compound  symmetry  theory  calculated bandgap energy [eV]
CaSn2ZnSe4  P4mm, tetragonal  optB88-vdW  0.00